Formula  Case  Functional  Remark  Result
α-cristobalite SiO₂(101) slab bearing 4.9 single silanols (≡Si-OH) per square nanometer of surface  band of the Si-O stretch of OH bonded to Si (mixed with the motion of the slab's own bonds; 2 modes per cell) at the reacting site before the step O-SiH2I* + H2O → O-SiH2(OH)* + HI (earlier: SiH2I2 binds at O-H and loses I as HI), computational cell 1.6 nm² in area  r2SCAN+rVV10  not checked against measurements  per-cell infrared absorption intensity for light polarized normal to the surface 72 km/mol
amorphous InGaZnO₄ surface carrying 6.9 × 10¹⁴ OH/cm²  band of the torsion of OH bonded to Ga (one mode per cell) at the reacting site before the step O-GaMe2* + H2O → O-GaMe(OH)* + CH4 (earlier: GaMe3 binds at O-H and loses Me as CH4), computational cell 1.2 nm² in area  r2SCAN+rVV10  not checked against measurements; one small patch, and a learned potential made the glass  per-cell infrared absorption intensity for light polarized normal to the surface 12 km/mol
otherwise H-terminated Si(110)  band of the antisymmetric deformation of CH3 bonded to Si (mixed with the antisymmetric deformation of CH3 bonded to Ga; 2 modes per cell) at the reacting site after the step Ga(CH3)3(g) → Ga(CH3)2* + CH3* (at two bonded surface atoms (bare Si and bare Si)), computational cell 1.3 nm² in area  DFT-PBEsol  not checked against measurements; the product may have lower forms; rough, from few k-points  IR intensity per cell summed over both in-plane directions 20 km/mol